Computed values

LDA run on As1 Ga1 In1 P1 (space group #5), atomic ordering with C2 symmetry finished: volume per atom = 23.4 Å3/atom